Compound	Symmetry	Theory	Result
tetragonal AsN$_2$Na	I$\bar{4}$2d	HSE06 hybrid DFT	computed E$_g$ (direct) 4.61 eV
C2CoNa3O7	P-1	HSE06 hybrid DFT	computed E$_g$ (direct) 3.47 eV; ρ 2.70 g/cc